{"formula": "K2MnGeF6", "sg": "R-3", "xc": "DFT (r2SCAN)", "formation energy per atom [eV per atom]": -2.73}